Calculations on Sb in place of one Ni atom 0.3 Å below the Ni/Si-terminated NiSi(111) surface (axes b < a < c, Sb relaxes off the site) with rev-vdW-DF2 yield a height of Sb above the clean surface's top atoms of 1.30 Å, a displacement of Sb from the lattice site of 1.98 Å, a distance from Sb to the nearest Si of 2.64 Å, a Bader charge of Sb of 0.02 e and a largest displacement of a host atom of 0.86 Å.
Calculations on one antimony atom incorporated on the iridium sublattice of IrSi at 0.8 Å below the silicon-terminated (011) face (lattice parameters b < a < c, Sb moves off the lattice site on relaxation) with rev-vdW-DF2 (remark: metastable, as the impurity lies lower away from the site) yield a height of Sb above the clean surface's top atoms of 0.91 Å, a displacement of Sb from the lattice site of 1.92 Å, a distance from Sb to the nearest Ir of 2.63 Å, a distance from Sb to the nearest Si of 2.87 Å, a Bader charge of Sb of 0.36 e and a largest displacement of a host atom of 0.22 Å.
With rev-vdW-DF2, we obtain for a single Sb-for-Ir substitution 4.4 Å under the mixed Al–Ir termination of IrAl(110) a height of Sb above the clean surface's top atoms of -4.23 Å, a displacement of Sb from the lattice site of 0.20 Å, a distance from Sb to the nearest Al of 2.77 Å, a distance from Sb to the nearest Ir of 2.86 Å, a Bader charge of Sb of -0.23 e and a largest displacement of a host atom of 0.31 Å.
Calculations on substitutional Sb at a site 1.5 Å below the W(100) surface with rev-vdW-DF2 yield a height of Sb above the clean surface's top atoms of -0.73 Å, a displacement of Sb from the lattice site of 0.74 Å, a distance from Sb to the nearest W of 2.89 Å, a Bader charge of Sb of -0.30 e and a largest displacement of a host atom of 0.79 Å.
Calculations on a single Sb_Si defect 4.4 Å beneath the Si-terminated (111) surface of C54-TiSi2 (a < b < c setting) with rev-vdW-DF2 (remark: the clean surface is partly reconstructed) yield a height of Sb above the clean surface's top atoms of -4.32 Å, a displacement of Sb from the lattice site of 0.07 Å, a distance from Sb to the nearest Ti of 2.63 Å, a distance from Sb to the nearest Si of 2.64 Å, a Bader charge of Sb of -0.49 e and a largest displacement of a host atom of 0.25 Å.
Calculations on Sb in place of one Pt atom 1.0 Å below the Si-terminated PtSi(011) surface (axes b < a < c, Sb relaxes off the site) with rev-vdW-DF2 yield a height of Sb above the clean surface's top atoms of 0.61 Å, a displacement of Sb from the lattice site of 1.80 Å, a distance from Sb to the nearest Si of 2.82 Å, a distance from Sb to the nearest Pt of 2.83 Å, a Bader charge of Sb of 0.35 e and a largest displacement of a host atom of 0.61 Å.
Calculations on Sb in place of one Nb atom in the top plane of the Nb(110) surface with rev-vdW-DF2 yield a height of Sb above the clean surface's top atoms of 0.34 Å, a displacement of Sb from the lattice site of 0.34 Å, a distance from Sb to the nearest Nb of 3.00 Å, a Bader charge of Sb of -0.82 e and a largest displacement of a host atom of 0.13 Å.
Calculations on a single substitutional Sb impurity in the surface plane of Pd(100) with rev-vdW-DF2 yield a height of Sb above the clean surface's top atoms of 0.07 Å, a displacement of Sb from the lattice site of 0.07 Å, a distance from Sb to the nearest Pd of 2.76 Å, a Bader charge of Sb of 0.61 e and a largest displacement of a host atom of 0.04 Å.
Calculations on substitutional Sb at a site 4.5 Å below the Ti(0001) surface with rev-vdW-DF2 (remark: magnetic, but relaxed without spin) yield a height of Sb above the clean surface's top atoms of -4.46 Å, a displacement of Sb from the lattice site of 0.07 Å, a distance from Sb to the nearest Ti of 2.90 Å, a Bader charge of Sb of -1.65 e and a largest displacement of a host atom of 0.11 Å.
With rev-vdW-DF2, we obtain for Sb in place of one Si atom in the top plane of the Si-terminated MnP-type RhSi(011) surface (axes b < a < c) a height of Sb above the clean surface's top atoms of 0.72 Å, a displacement of Sb from the lattice site of 0.73 Å, a distance from Sb to the nearest Rh of 2.69 Å, a distance from Sb to the nearest Si of 2.85 Å, a Bader charge of Sb of 0.35 e and a largest displacement of a host atom of 0.15 Å.
With rev-vdW-DF2, we obtain for substitutional Sb at a site 5.4 Å below the Cu(100) surface a height of Sb above the clean surface's top atoms of -5.28 Å, a displacement of Sb from the lattice site of 0.08 Å, a distance from Sb to the nearest Cu of 2.62 Å, a Bader charge of Sb of 0.16 e and a largest displacement of a host atom of 0.19 Å.
With rev-vdW-DF2, we obtain for Al-terminated γ-TiAl(110) with one Al atom replaced by Sb at a depth of 2.7 Å (orientation given in four-atom-cell notation) a height of Sb above the clean surface's top atoms of -2.71 Å, a displacement of Sb from the lattice site of 0.03 Å, a distance from Sb to the nearest Al of 2.83 Å, a distance from Sb to the nearest Ti of 2.89 Å, a Bader charge of Sb of -1.52 e and a largest displacement of a host atom of 0.12 Å.
With rev-vdW-DF2, we obtain for substitutional Sb at the Co site 4.3 Å below the Co/Si-terminated CoSi(100) surface (remark: metastable, as a structure with a displaced host atom lies over 1 eV lower) a height of Sb above the clean surface's top atoms of -3.97 Å, a displacement of Sb from the lattice site of 0.40 Å, a distance from Sb to the nearest Co of 2.48 Å, a distance from Sb to the nearest Si of 2.52 Å, a Bader charge of Sb of 0.26 e and a largest displacement of a host atom of 1.19 Å.
With rev-vdW-DF2, we obtain for Sb replacing one Si atom at a depth of 3.5 Å in Ni-terminated δ-Ni2Si(100) (crystal axes b, a, c in order of increasing length) a height of Sb above the clean surface's top atoms of -3.32 Å, a displacement of Sb from the lattice site of 0.21 Å, a distance from Sb to the nearest Ni of 2.42 Å, a Bader charge of Sb of 0.38 e and a largest displacement of a host atom of 0.40 Å.
With rev-vdW-DF2, we obtain for Sb in place of one Co atom 0.2 Å below the Al/Co-terminated CoAl(110) surface (Sb relaxes off the site) a height of Sb above the clean surface's top atoms of 1.49 Å, a displacement of Sb from the lattice site of 1.73 Å, a distance from Sb to the nearest Al of 2.80 Å, a distance from Sb to the nearest Co of 2.83 Å, a Bader charge of Sb of -0.61 e and a largest displacement of a host atom of 0.15 Å.
Calculations on a single Sb impurity on a subsurface Co site 4.0 Å deep in ferromagnetic Co(0001) with rev-vdW-DF2 yield a height of Sb above the clean surface's top atoms of -3.91 Å, a displacement of Sb from the lattice site of 0.06 Å, a distance from Sb to the nearest Co of 2.55 Å, a Bader charge of Sb of 0.25 e, a change in the slab's magnetic moment of -3.2 μB and a largest displacement of a host atom of 0.17 Å.
Calculations on Sb in place of one Si atom 5.6 Å below the Si-terminated ZrSi2(021) surface (axes c < a < b) with rev-vdW-DF2 yield a height of Sb above the clean surface's top atoms of -5.54 Å, a displacement of Sb from the lattice site of 0.11 Å, a distance from Sb to the nearest Si of 2.63 Å, a distance from Sb to the nearest Zr of 2.78 Å, a Bader charge of Sb of -0.75 e and a largest displacement of a host atom of 0.47 Å.